Calculated properties

PBEsol run on polar orthorhombic (Pca21) HfO₂ with Sr on 3.12% of the cation sites and compensating vacancies on 1.56% of the O sites, (001) film at -3% biaxial strain, one quasi-random Hf31SrO63 cell, single domain, axis 1 the long one and 3 along the polarization as counted from fluorite (remark: not checked against measurements) finished: stiffness coefficient C11 = 455 GPa, stiffness coefficient C22 = 372 GPa, stiffness coefficient C33 = 412 GPa, stiffness coefficient C23 = 151 GPa, stiffness coefficient C13 = 149 GPa, stiffness coefficient C12 = 208 GPa
r²SCAN ΔSCF run on amorphous InGaZnO4 (cooled at 3 K/ps), O atom (neighbours Zn at 1.92 Å (which has 4 O), Zn at 1.94 Å (4 O), Zn at 2.12 Å (4 O), In at 2.12 Å (5 O)), defect-free, quenched sample 4 (remark: not checked against measurements; a learned potential made the glass) finished: core-electron binding energy shift ΔCEBE of O 1s from the O mean in the defect-free film = 0.19 eV